1. Ti2SiMoC4 [P3m1], ε_biax = -3% in the (0001) plane, all other strains zero: HSE06 hybrid DFT calculated band gap 0.0 eV